Calculated properties

Within r2SCAN meta-GGA, YNiAl2 in #63 is found to have a volume of 17.7 Å³ per atom.